Computed values

With LAK on r2SCAN geometries, we obtain for a Ga atom (neighbours O at 1.80, 1.81, 1.84 and 1.88 Å; nearest metal In at 2.99 Å; 2.21 Å from the defect) at an O vacancy (charge +2; the missing O was bonded to 3 In and 1 Ga; nearest metals In at 2.0 Å, Ga at 2.2 Å, In at 2.4 Å, In at 2.8 Å and Zn at 3.5 Å) in low-density amorphous InGaZnO4 (4.75 g/cm³) (remark: such values missed their lab check; a learned potential made the glass) a ⁷¹Ga C_Q of 11.7 MHz and an asymmetry parameter of the nuclear quadrupole interaction of 0.67.